DFT results

DFT (LDA) predicts that Nb5B6 (#65) (ε_biax = -2.4% in the (100) plane) has a density of electronic states g(E) within roughly 0.4 eV on either side of the Fermi level of 0.263 states/eV per atom. v2-sregTM predicts that CrFe5Pd2 (I4/mmm) (on the lattice of CrFe5Cu2) (remark: doubtful) has a density of electronic states g(E) within roughly 0.2 eV on either side of the Fermi level of 0.718 states/eV per atom, a near-E_F spin polarization of -10.14 % and a maximum spin magnetic moment on a single atom of 1.979 μ_B. DD-PBE0 gives C6H11NO5 (P1) (at 1 GPa) a calculated band gap of 8.83 eV. MACE-MPA-0 (machine-learned potential) gives Hf4MoGa (#124) a C44 of 57.74 GPa, a Poisson's ratio (Voigt–Reuss–Hill average) of 0.376, a speed of sound (longitudinal, polycrystalline) of 3.921 km s⁻¹, a transverse wave speed c_T in a polycrystalline solid of 1.746 km s⁻¹ and a Θ_D (elastic) of 215.5 K. RPA@r²SCAN gives MoInO2 (#166) an enthalpy of formation of -1.33 eV/atom. DFT-HSE06 gives Mg2YPO6 (#146) a calculated minimum direct band gap of 6.905 eV and a directionally averaged hole effective mass (harmonic mean) of 5.827 m₀. SevenNet-0 (machine-learned potential) gives CaCdSn (#194) an enthalpy of formation of -0.51 eV/atom. DFT-PBEsol predicts that Sr2HfIrO6 (C2/m) (at 10 GPa) has a total magnetic moment per atom of 0.06 Bohr magnetons per atom. PBEsol+U+SOC gives YUO4 (#123) (ε_biax = +0.8% in the (001) plane) a maximum spin magnetic moment on a single atom of 0.928 μ_B and a maximum on-site orbital magnetic moment (absolute value) of 1.414 μ_B. DFT-HSE06 predicts that Ag (#225) has a bulk modulus K of 88 GPa. As measured, Ag (Fm-3m) has a bulk modulus of 100 GPa (approximate value). PBEsol+D3(BJ) predicts that C6H4BrNO2 (P1) (at 2 GPa) has a calculated minimum direct band gap of 3.097 eV. DFT-HSE06 predicts that stibivanite (Sb2VO5) (C2/c) (spins alternating (001) planes) has a calculated band gap of 3.50 eV. DFT (LDA) gives Li2RhGa (F-43m) (+2.4% biaxial strain in the (001) plane) a density of electronic states g(E) within roughly 0.2 eV on either side of the Fermi level of 0.323 states/eV per atom, a mean carrier speed at the Fermi energy of 7.707 10⁵ m/s and an average in-plane stress (σ_xx + σ_yy)/2 (tensile > 0) of 2.622 GPa. MEAM (force field) gives PtCu3 (#25) (uniaxial [010] strain of -3%) (remark: doubtful: it relaxed to a cell whose proportions differ from the given one's by over 8%) a cell volume per atom of 12.7 Å3/atom. PET-OMat-S+D3(BJ) (machine-learned potential) predicts that Cs2TeCl2Br4 (#139) has an enthalpy of formation of -1.48 eV/atom. evGW0@r²SCAN predicts that Ge3Si3N8 (#146) ((0001)-plane biaxial strain: +1.5%, cell clamped out of plane) has a calculated band gap of 4.66 eV. PET-MAD-S 1.6 (machine-learned potential) predicts that Zn3Ga2Se6 (#146) (ε_biax = +2% in the (10-10) plane) has a cell volume per atom of 24.6 Å3/atom. AK13 gives CsCu2P (#141) (at 0.5 GPa) (remark: doubtful) a directionally averaged hole effective mass (harmonic mean) of 1.248 m₀. PBEsol+DMFT predicts that V2Co4PtGeSi4 (I4mm) (at 10 GPa) has a calculated band gap of 0.00 eV. SevenNet-0 (machine-learned potential) predicts that AgLi2IrH6 (#164) has an enthalpy of formation of -0.32 eV/atom. DFT-r2SCAN predicts that NiAgCu5 (#160) (ε_biax = -1% in the (0001) plane) has a lattice strain perpendicular to the (0001) planes of 0.763 %. rVV10 gives C14H20MnN2S10 (P-1) a cell volume per atom of 12.8 Å3/atom. DFT-PBEsol gives Au5Zn (#189) a bulk modulus K of 165 GPa. DFT-PBEsol gives MnFe2Pt9 (#123) (remark: not the ground state) a C13 of 203.4 GPa, a C33 of 351.1 GPa, a C44 of 123.1 GPa, a maximum spin magnetic moment on a single atom of 3.785 μ_B, a Poisson's ratio (Voigt–Reuss–Hill average) of 0.326 and a speed of sound (longitudinal, polycrystalline) of 4.584 km s⁻¹. DFT-r2SCAN predicts that In4GaAlN3As3 (Cm) (at 15 GPa) (remark: doubtful: the cell's symmetry or starting geometry may have kept it from a lower structure) has a density of electronic states g(E) within roughly 0.4 eV on either side of the Fermi level of 0.159 states/eV per atom. MVS predicts that RuCoCuAl (P4mm) (+1.5% shear strain between [001] and [110]) has a density of electronic states g(E) within roughly 0.2 eV on either side of the Fermi level of 0.847 states/eV per atom, a mean carrier speed at the Fermi energy of 3.165 10⁵ m/s, a near-E_F spin polarization of -69.52 % and a maximum spin magnetic moment on a single atom of 1.466 μ_B. DFT-r2SCAN predicts that ZnTe (#136) has a calculated band gap of 2.03 eV. As measured, ZnTe (zincblende, F-43m) has a band gap of 2.3 eV. DFT-r2SCAN predicts that Ge2SnSiO8 (#47) (uniaxial [001] strain of +2%) has an a-axis length of 2.900 Å, a b lattice parameter of 6.264 Å, a lattice parameter c of 6.488 Å, a density of 5.919 g/cc, a mean distance to the closest neighbouring atom of 1.860 Å and a min. O–1NN distance of 1.758 Å. revPBE0 predicts that SiGeSb2Se6 (R3) has a calculated band gap of 1.64 eV. ωB97X gives Ge4Se3Te (Pm) a calculated minimum direct band gap of 4.571 eV. WC predicts that Bi2InGaC2O2 (#156) (using the Y2InGaC2O2 cell parameters) has an effective mass of electrons of 0.23 m₀. DFT-HSE06 predicts that TaIr3Al2 (#123) (at 5 GPa) has a density of electronic states g(E) within roughly 0.2 eV on either side of the Fermi level of 0.219 states/eV per atom, a polycrystalline shear modulus in the Voigt-Reuss-Hill approximation of 163.9 GPa, an E_VRH of 415.8 GPa, a C11 of 549.7 GPa, a C12 of 161.9 GPa and a C13 of 192.2 GPa.